{"formula": "trigonal Au7 In6 Sb2", "sg": "P-3m1", "xc": "PET-OMAD-S (machine-learned potential)", "elastic stiffness c11 [GPa]": 87.88, "elastic stiffness c12 [GPa]": 82.04, "elastic stiffness c13 [GPa]": 68.97, "elastic stiffness c33 [GPa]": 88.44, "elastic stiffness c44 [GPa]": 12.78}
{"formula": "tetragonal Ag1 Al1 O2", "sg": "I-42d", "xc": "PBEsol+D3", "elastic stiffness c11 [GPa]": 173.9, "elastic stiffness c12 [GPa]": 127.2, "elastic stiffness c13 [GPa]": 114.1, "elastic stiffness c33 [GPa]": 123.5, "elastic stiffness c44 [GPa]": -28.89}
{"formula": "tetragonal Mo1 Nb7", "sg": "I4/mmm", "xc": "MACE-MPA-0 (machine-learned potential)", "elastic stiffness c11 [GPa]": 206.0, "elastic stiffness c12 [GPa]": 217.1, "elastic stiffness c13 [GPa]": 126.2, "elastic stiffness c33 [GPa]": 286.4, "elastic stiffness c44 [GPa]": -7.52}
{"formula": "trigonal Mo2 O8 Zr1", "sg": "P-3m1", "xc": "PET-OMat-S+D3(BJ) (machine-learned potential)", "elastic stiffness c11 [GPa]": 88.91, "elastic stiffness c12 [GPa]": 69.43, "elastic stiffness c13 [GPa]": 21.22, "elastic stiffness c33 [GPa]": 16.32, "elastic stiffness c44 [GPa]": 4.32}
{"formula": "tetragonal In1 O1", "sg": "I4/mmm", "xc": "MACE-MPA-0+D3(BJ) (machine-learned potential)", "elastic stiffness c11 [GPa]": 98.42, "elastic stiffness c12 [GPa]": 99.28, "elastic stiffness c13 [GPa]": 47.36, "elastic stiffness c33 [GPa]": 134.3, "elastic stiffness c44 [GPa]": 16.93}
{"formula": "2H-SrNiO3", "xc": "PBEsol", "remark": "doubtful: the cell is unstable against strain in DFT", "elastic stiffness c11 [GPa]": 185.3, "elastic stiffness c12 [GPa]": 63.56, "elastic stiffness c13 [GPa]": 43.02, "elastic stiffness c33 [GPa]": 265.6, "elastic stiffness c44 [GPa]": -18.74}
{"formula": "tetragonal ordered Zr0.5Ti0.5Pd", "sg": "P4/mmm", "xc": "PET-MAD-S 1.6 (machine-learned potential)", "elastic stiffness c11 [GPa]": 111.0, "elastic stiffness c12 [GPa]": 120.5, "elastic stiffness c13 [GPa]": 127.0, "elastic stiffness c33 [GPa]": 212.9, "elastic stiffness c44 [GPa]": 52.58}
{"formula": "V3Ni2", "sg": "I4/mmm", "xc": "MEAM (force field)", "elastic stiffness c11 [GPa]": 275.8, "elastic stiffness c12 [GPa]": 118.7, "elastic stiffness c13 [GPa]": 136.7, "elastic stiffness c33 [GPa]": 353.8, "elastic stiffness c44 [GPa]": 69.77}
{"formula": "KGaTe2", "sg": "I-42d", "xc": "HSE06", "remark": "doubtful: the cell is unstable against strain in DFT", "elastic stiffness c11 [GPa]": 46.74, "elastic stiffness c12 [GPa]": 17.59, "elastic stiffness c13 [GPa]": 14.97, "elastic stiffness c33 [GPa]": 16.19, "elastic stiffness c44 [GPa]": 10.05}
{"formula": "tetragonal Fe1 K1 O4 Rb1 Tl1", "sg": "I-4", "xc": "PBEsol", "remark": "not the ground state", "elastic stiffness c11 [GPa]": 97.72, "elastic stiffness c12 [GPa]": 35.90, "elastic stiffness c13 [GPa]": 41.30, "elastic stiffness c33 [GPa]": 38.63, "elastic stiffness c44 [GPa]": 21.31, "maximum local spin moment [μB]": 3.719}
{"formula": "tetragonal Co2 Pt1 W1", "sg": "I-4m2", "xc": "EAM (force field)", "elastic stiffness c11 [GPa]": 178.2, "elastic stiffness c12 [GPa]": 247.0, "elastic stiffness c13 [GPa]": 212.2, "elastic stiffness c33 [GPa]": 318.0, "elastic stiffness c44 [GPa]": 94.78}
{"formula": "Sc3Sn2Si3", "sg": "P-62m", "xc": "PET-OMAD-S (machine-learned potential)", "elastic stiffness c11 [GPa]": 70.17, "elastic stiffness c12 [GPa]": 122.8, "elastic stiffness c13 [GPa]": 47.95, "elastic stiffness c33 [GPa]": 139.2, "elastic stiffness c44 [GPa]": 47.83, "ω_max(Γ) of the simulation cell [1/cm]": 327.5}